Simulation summary

According to HISS, interstitial C near the interface of SiO2 on 4H-SiC(1-100) (1.0 Å into the amorphous SiO2 from interface 2, bonded to 1 C + 3 Si at charge +2, bonded to 1 C + 2 Si at charge -2) (remark: one site in one model; includes a wider rearrangement of the stack; the defect moves or rebonds away from this site; not converged with the cell's size; its depth differs with its charge; the same calculation in HSE06 missed its lab check) has a thermodynamic transition level ε(+2/0) relative to the 4H-SiC valence band maximum of 0.49 eV.